DFT results

Task: estimate the PBEsol+DMFT result for a (110)-oriented surface of TiFe₂Si (titanium iron silicide) (Fm3̄m) (film thickness 9.9 Å).
Answer: maximum dynamically screened moment of a d shell in the paramagnetic state 0.427 μB, maximum instantaneous local moment of a d shell 1.770 μB and quasiparticle mass renormalization 1.426

Q: What does PET-MAD-S 1.6 (machine-learned potential) give for the Hf-Zr-Pt-Al compound Hf₂ZrPt₃Al₃ (Amm2) (remark: doubtful: it relaxed to a cell whose proportions differ from the given one's by over 8%)?
A: The G_Hill is 56.64 GPa, the isotropic Young's modulus in the Voigt–Reuss–Hill (VRH) scheme is 151.9 GPa, the frequency of the highest optical mode at Γ in the computed cell is 322.0 cm⁻¹, the mixing enthalpy with respect to P6̄2m HfPtAl and P6̄2m ZrPtAl is -1.059 meV per atom, the Poisson's ratio (Hill) is 0.341 and the speed of sound (longitudinal, polycrystalline) is 4.476 km s⁻¹.

Task: estimate the hybrid DFT (HSE06) result for the Fᵢ⁰ defect in In₄GaN₅ (indium gallium nitride) (R3m) (30-atom cell, chemical potentials of the pure elements) (remark: doubtful: it includes the strain energy of another functional's geometry).
Answer: E_form -1.2 eV

Q: What does DFT (r2SCAN) give for the Ca-Ag-Au-Pb compound Ca₄Ag₃AuPb₈ (I4̄2m)?
A: The heat of formation is -0.4 eV/atom.

Task: estimate the DFT (PBEsol) result for the V_{N}⁰ defect (site 3 of 3) in Hf₅TiN₅ (hafnium titanium nitride) (C2/m) (33-atom cell, chemical potentials of the pure elements).
Answer: E_form 3.8 eV

Task: estimate the WC result for Zn substituting for In (site 5 of 5) in In5AlN4P2 (P3m1) (20% Zn).
Answer: N(E) within ~0.4 eV of E_F 0.146 states/eV per atom

Q: What does DFT (PBEsol) give for Ba2TaAs3 (Cmcm)?
A: The N(E) within ~0.4 eV of E_F is 0.257 states/eV per atom.

Task: estimate the DFT (r2SCAN) result for Cs2CaF4 (I4/mmm).
Answer: average volume per atom 21 Å³/atom

Task: estimate the DFT (r2SCAN) result for Br1 Cs1 Hg1 I2 (P2₁/m).
Answer: heat of formation -1.2 eV/atom

Task: estimate the DFT (r2SCAN) result for the (10-10) surface of PbSnSSe (R-3m) (3.6 Å film).
Answer: mean distance to the closest neighbouring atom 2.655 angstrom, slab thickness between the outermost nuclei 4.042 angstrom and shortest interatomic distance d_min 2.451 angstrom

Q: What does r2SCAN+rVV10 give for the Pb_{Bi} defect in ullmannite-type IrBiSe (sublattice concentration 1/8) (remark: doubtful)?
A: The substitutional energy is 0.6 eV.

Task: estimate the PET-OMat-S (machine-learned potential) result for the Sc_{Hf} defect in Cs₂Ag₂HfSe₄ (cesium silver hafnium selenide) (C222) (sublattice concentration 1/4).
Answer: substitutional energy 0.2 eV

Task: estimate the r2SCAN+D3(BJ)-ATM result for a (100)-oriented surface of TiSnSb (titanium tin antimonide) (Fddd) (film thickness 8.2 Å).
Answer: vacuum work function 4.3 eV

Task: estimate the WC result for the (100) surface of RhGeO4 (Cmmm) (12.6 Å film).
Answer: vacuum work function 6.6 eV

Q: What does BEEF-vdW give for Ti₃AlC (titanium aluminum carbide) (C2/m)?
A: The N(E) within ~0.4 eV of E_F is 0.710 states/eV per atom.

Q: What does r2SCAN-L give for the U-Ni-Pt compound UNi₃Pt₂ (Imm2)?
A: The N(E) within ~0.4 eV of E_F is 1.393 states/eV per atom.

Task: estimate the DFT (r2SCAN) result for the Cu_{Sn} defect in A15 Ta₃Sn (sublattice concentration 1/8).
Answer: lattice parameter a 5.273 angstrom, average distance from the dopant site to its 12 nearest neighbors 2.886 angstrom and volumetric strain based on volume per atom -1.128 %

Task: estimate the hybrid DFT (HSE06) result for the Al_{In} defect in As3 Ga2 In2 P1 (Amm2) (sublattice concentration 1/8).
Answer: substitutional energy -0.6 eV

Task: estimate the DFT (PBEsol) result for the Y-Rh-Ga compound Y₆Rh₅Ga (Immm).
Answer: min. optical phonon freq. at Γ (imag. as negative) 57.01 cm⁻¹

Q: What does DFT (PBEsol) give for the Ta_{Nb}⁰ defect in Ta-Nb compound Ta₆Nb (R3̄) (35-atom supercell, Ta-rich conditions) (remark: doubtful: the reference from which the result counts may be unsound)?
A: The E_form is 0.1 eV.

Q: What does DFT (r2SCAN) give for the (100) surface of HfTi2Si2 (P4/mbm) (6.9 Å film)?
A: The mean distance to the closest neighbouring atom is 2.538 angstrom, the slab thickness between the outermost nuclei is 5.458 angstrom and the shortest interatomic distance d_min is 2.401 angstrom.

Task: estimate the rMGGAC result for a (100)-oriented surface of Cl1 I1 Rb1 (P1̄) (film thickness 18.3 Å).
Answer: EA 3.1 eV

Task: estimate the DFT (PBEsol) result for As1 Cd1 Pb1 Sb1 (Cm).
Answer: N(E) within ~0.4 eV of E_F 0.186 states/eV per atom, G_Hill 12.93 GPa, isotropic Young's modulus in the Voigt–Reuss–Hill (VRH) scheme 35.16 GPa, Poisson's ratio (Hill) 0.359, speed of sound (longitudinal, polycrystalline) 2.971 km s⁻¹ and polycrystalline shear wave velocity 1.393 km s⁻¹

Task: estimate the DFT (r2SCAN) result for the Oᵢ⁰ defect in B1 In4 Sb5 (Cm) (cell size N_atoms = 30).
Answer: N(E) within ~0.4 eV of E_F 0.019 states/eV per atom